Computed values

rev-vdW-DF2//r2SCAN+rVV10 predicts that the reaction OH(surface) + HF(g) → F(surface) + H2O(g) on amorphous HfO$_{2}$ with an initial OH coverage of 6.7 nm⁻², after substitution of 6.7 OH/nm² by F (1.20 nm² surface cell) (remark: not checked against measurements; a rebuilt layer, which a real surface needn't reach; one patch of a glass that a learned potential made) has a mean reaction energy between zero coverage and this coverage of -0.35 eV and a ΔE$_{r}$ averaged over the coverage interval starting at 5.0 nm⁻² and ending at this coverage of -0.13 eV.